DFT results

Within HSE06 ΔSCF on r2SCAN geometries, a Pt atom occupying a Hf lattice site in ordered Hf₀.₅Zr₀.₅O₂ [Pc, No. 7] (polar orthorhombic phase, Hf and Zr in alternate (001) planes, charge -4, atom: Hf with 7 O at 2.10 to 2.38 Å and 1 Pt at 2.61 Å, 2.6 Å from the defect) (remark: such values missed their lab check, which had only other elements; the frozen core may make Hf's shifts 10 to 20% too large) is found to have a core-level Hf 4f binding-energy shift (relative to the perfect crystal) of -0.89 eV. Within r2SCAN+rVV10, the ligand transfer F* + HCl → Cl* + HF, which hands Cl to a top Hf atom (originally bonded to 6 F) on HfF4(-111) (1.78 nm² cell) is found to have a zero-point correction to the activation barrier (from the adsorbed state) of -0.05 eV, a zero-point correction to the transition-state energy (relative to the separated reactants) of 0.02 eV, a zero-point correction to the adsorption energy before reaction of 0.07 eV and a zero-point correction to the reaction energy (from the separated reactants to the separated products) of 0.05 eV. Al₂S₂Se quintuple layer of α-In₂Se₃ type (Se-Al-S-Al-S from the top) (polar form taken as the one with the 4-coordinated metal below, here a different polar stacking, AbBaC, at that form's lattice constant) was studied in r2SCAN (remark: not checked against measurements), where its energy relative to the polar form equals 4.47 meV per 5-atom cell. Within rev-vdW-DF2 on r2SCAN+rVV10 geometries, one H2O molecule in amorphous Nb2O5 (at one cell's bottleneck, centred 1.93 Å from the nearest atom of the undisturbed glass, closest contact H to O 1.69 Å) (remark: not checked against measurements; a learned potential made the glass; for the intact gas, which may also react with the glass) is found to have a barrier to permeation (highest point of the easiest path through the glass, relative to the free gas) of 0.22 eV and a barrier to diffusion (highest point of the easiest path through the glass, relative to the lowest site) of 1.33 eV. Within RPBE on r2SCAN+rVV10 geometries, single Ta atom on freestanding 1H-phase MoSe₂ monolayer with both Se atoms removed from each of two neighbouring columns (remark: the same calculation in r2SCAN+rVV10 missed its lab check; at its deepest site the atom has taken the place of one Mo, which it pushed off) is found to have a binding energy (at its deepest site, against the free atom, positive if bound) of 6.64 eV and an energy relative to an adatom on the pristine sheet (at its deepest site) of -4.93 eV. Within r2SCAN, vacancy-mediated migration of Sc in RuTi [Pm3̄m, No. 221] (substituting for Ti, as a complex with a vacant Ti site) (remark: not checked against measurements; an upper bound; activation energies built on it missed their lab check) is found to have a migration barrier (in all three dimensions) of 2.58 eV and a top of the highest hop in which the guest moves (above the lowest guest-vacancy pair) of 2.13 eV. indium at the Σ13 (510)[001] symmetric tilt boundary of body-centered cubic Mo (solute swapped for a Mo atom 3.0 Å from the plane of the boundary, one per 0.76 nm² of boundary area) was studied in r2SCAN (remark: this method missed its lab check), where its segregation energy from a substitutional site in bulk Mo (negative if bound) equals 0.08 eV. The H–Cl complex (Hᵢ–Cl_{S}) in 2H-MoS₂ [P6₃/mmc, No. 194] (2H polytype, lattice fixed to experiment, defect charge -1, point group Cs) was studied in RPBE, where its mean distance from H to 2 Mo neighbours (for the defect's H, 72-site cell, one k-point) equals 1.820 Å. Within r2SCAN, the P PKA in GaP [F4̄3m, No. 216] (single 20.6 eV recoil along [-0.2 -1 -0.57] in a 144-atom cell at 0 K, 4-fold Ga coordination, launched 29° from the vector to a bonded neighbour, initial line of flight passing 1.1 Å from the Ga atom 2.1 Å ahead) (remark: not checked against measurements; may be off, as a trajectory didn't conserve energy well) is found to have a potential energy over the perfect crystal's (at the trajectory's highest frame) of 17.17 eV. Within harmonic transition-state theory on rev-vdW-DF2, the surface step Si₂H₆* + Cl* → SiH₃SiH₂* + HCl* on an Ru(0001) slab carrying 5.9 preadsorbed Cl atoms per nm² (lateral cell area: 1.02 nm²) (remark: this method missed its lab check on clean surfaces' barriers; an adsorbate has partly split; it may split as it lands; the barrier may be too high, as the path starts above the reactants' lowest state; a lower path, on which other bonds change too, may exist; the barrier may be too low, as DFT didn't follow the whole path) is found to have a log10 of the forward rate constant in s⁻¹ (200 °C, per site at unit coverages) of -6.6, a log10 of the forward rate constant in s⁻¹ (300 °C, per site at unit coverages) of -3.1 and a log10 of the forward rate constant in s⁻¹ (400 °C, per site at unit coverages) of -0.7. Within r2SCAN, an O atom (bonded to 2 In and 1 Ga; 3.81 Å from the defect) at an O vacancy holding one H (charge -1; as H on metal; the missing O was bonded to 1 In and 2 Ga; nearest metals Ga at 1.9 Å, In at 2.0 Å, Ga at 2.5 Å, Zn at 2.7 Å and In at 3.1 Å) in amorphous mixed oxide of indium, gallium and zinc in the atomic proportions 1:2:1 (remark: not checked against measurements; a learned potential made the glass; metals trap two of the electrons, and in HSE06 such forms are almost never as stable as charge +1; includes a lasting rearrangement of the glass; without the cell's charged background, about 0.2 eV higher per unit of positive charge; with the core hole its sign may differ) is found to have an initial-state O 1s binding-energy shift (relative to its element's mean in the defect-free film) of -0.20 eV and an initial-state O 1s binding-energy shift (relative to the same atom without the defect) of -0.04 eV. Within PBEsol on HSE06 geometries, the Ru interstitial in α-Al₂O₃ (charge 0, spin 1, about S6 symmetry, nucleus: Al with 6 O at 1.84 to 1.98 Å, 3.69 Å from the atom with the most spin, mean of 6 alike) (remark: the ground state is unsure; the isotropic part lacks core polarization) is found to have an isotropic ²⁷Al hyperfine coupling a of 5.09 MHz and an axial ²⁷Al hyperfine coupling b (A∥ = a + 2b) of 0.52 MHz. Within DD-PBE0 on HSE06 geometries, Si on B's site next to a vacancy of N in BN [F-43m] (charge 0, spin 1, about C3v symmetry) (remark: such values missed their lab check; not corrected for spin contamination) is found to have a zero-field splitting D (spin-spin part only) of 2692 MHz and a size of the zero-field splitting E (spin-spin part only) of 0.00 MHz. Within optB86b-vdW on r2SCAN geometries, vacancy-mediated migration of Ta in AlNTi₂ [P6₃/mmc, No. 194] (substituting for Al, as a complex with a vacant Al site) (remark: not checked against measurements; activation energies built on it missed their lab check) is found to have a migration barrier (within the (001) plane) of 0.87 eV and a top of the highest hop in which the guest moves (above the lowest guest-vacancy pair) of 0.83 eV. Within PBEsol on HSE06 geometries, a Cr atom occupying an Al lattice site in wurtzite AlN [P6₃mc, No. 186] (charge -1, spin 2, about C3v symmetry, nucleus: Cr with 4 N at 2.03 to 2.07 Å, part of the defect and with the most spin) is found to have a net spin on the atom (in its Voronoi cell) of 3.399 electrons. Within RPBE on r2SCAN geometries, Pd on Ru's site in amorphous Ru37Ta37N26 (mean over sites) (remark: not checked against measurements; a learned potential made the glass; only 2 sites gave a value) is found to have a substitution energy (against bulk Pd and bulk Ru) of 0.09 eV.